Calculated properties

PBEsol on HSE06 geometries run on GaN, complex of In replacing Ga and Mn replacing Ga, charge +2, spin 1, about C1 symmetry, nucleus: Ga with 4 N at 1.92 to 2.03 Å, 3.19 Å from the atom with the most spin finished: quadrupole coupling eQVzz/h of ⁶⁹Ga = 26.3 MHz, net spin on the atom (in its Voronoi cell) = 0.009 electrons